Compound & Symmetry & System & Theory & Density of states N(E) averaged over approximately E_F ± 0.4 eV [states/eV per atom] \\
\hline
La2PdCu3Ge4 & P-4m2 & neutral Pd-on-Cu antisite (5-fold site), 30-atom cell & PBEsol & 0.442 \\
Y4IrTe3 & Cmmm & La substituting for Y (next to 2 Ir and 4 Te), 1 in 16 & HSE06 & 0.455 \\
Au4Ag3Al & P4/mmm, No. 123 & - & AM05 & 0.275 \\
WMo2Al8 & C2/m, No. 12 & - & PBEsol & 0.196 \\